DFT results

DFT (PBEsol) predicts that Hf2Pd3Au4 (space group C2/m) has a volume of 16.5 Å3/atom.
LAK predicts that C10H4F3NO2S (space group P21/c) (at 2 GPa) (remark: doubtful) has a mh* (harmonic average over directions) of 4.099 m_0.
hybrid DFT (HSE06) predicts that Cs₂InBiI₆ (space group No. 225) (+3% biaxial strain in the (111) plane) has a calculated bandgap of 1.16 eV.
PBEsol+SOC gives Co4N (space group Pm-3m) (+1.5% biaxial strain in the (001) plane) a net magnetization of 1.25 μB per atom.